Calculated properties

Q: What does r²SCAN give for Os migration by the interstitial mechanism in V2AlC (P63/mmc) (remark: not checked against measurements)?
A: The migration energy in the (001) plane is 0.66 eV, the upper bound on the 3D migration barrier is 6.13 eV and the formation energy of the highest transition state for Os migration, referenced to bulk Os is 4.04 eV.

Task: estimate the RPBE//rev-vdW-DF2 result for the reaction Al(hfac)(CH3)2* → Al(hfac)(CH3)* + CH3* on Al/Cu-terminated θ-CuAl2(101) (hfac: hexafluoroacetylacetonate) (remark: the barrier may be far too high, as the top wasn't joined to the reactant; no saddle, as the path falls straight to the products; the reactant is unbound in this method, so this means little).
Answer: ΔE_max of the proposed path vs. adsorbed reactant 0.87 eV